Calculated properties

alpha-GaN, Ca at the Ga position adjacent to In at the Ga position, charge +1, spin 1, about Cs symmetry by PBEsol on HSE06 geometries -> combined contribution of all calcium atoms to the net spin magnetisation 0.06 electrons, combined contribution of all gallium atoms to the net spin magnetisation 0.00 electrons, combined contribution of all indium atoms to the net spin magnetisation 0.00 electrons, combined contribution of all nitrogen atoms to the net spin magnetisation 1.94 electrons
cubic Y2O3 (space group Ia-3), Ca at the Y position adjacent to N at the O position, charge -1, spin 1/2, on the Y site with 6 O at a mean 2.28 Å, about C1 symmetry by r²SCAN on HSE06 geometries -> combined contribution of all calcium atoms to the net spin magnetisation 0.03 electrons, combined contribution of all nitrogen atoms to the net spin magnetisation 0.86 electrons, combined contribution of all oxygen atoms to the net spin magnetisation 0.11 electrons, combined contribution of all yttrium atoms to the net spin magnetisation -0.01 electrons